Calculated properties

amorphous InGaZnO4 (a-InGaZnO4), O atom (bonded to 2 In and 2 Zn; 3.63 Å from the defect) at an O vacancy (charge 0; the missing O was bonded to 3 In and 1 Zn; nearest metals Zn at 1.6 Å, In at 1.6 Å, In at 2.3 Å, In at 2.5 Å and Ga at 3.6 Å) by r²SCAN (remark: such values missed their lab check; a learned potential made the glass; the sign means little, as η is near 1) -> quadrupole coupling C_Q of ¹⁷O 2.70 MHz, field-gradient asymmetry η 0.95